| crystal | space group | system | expt. | method | result |
|---|---|---|---|---|---|
| cubic RbCsHgTe | F-43m | - | - | rMS-RPBEl | computed minimum vertical band gap 2.281 eV |
| wurtzite-kesterite Ag2ZnSnS4 | - | biaxially strained by +1.5% in the (001) plane | - | DFT-HSE06 | computed minimum vertical band gap 1.807 eV; strain-induced change in total energy 2.751 meV per atom; avg. in-plane stress (+ = tension) 1.259 GPa |
| diamond (C) | - | biaxially strained by +1.5% in the (110) plane | unstrained C (diamond, Fd-3m): smallest direct gap = 7.3 eV (Γ25'v to Γ15c) | DFT-HSE06 | computed minimum vertical band gap 6.582 eV |
| hexagonal HgZn2S3 | P63mc | - | - | optB88-vdW | computed minimum vertical band gap 0.653 eV |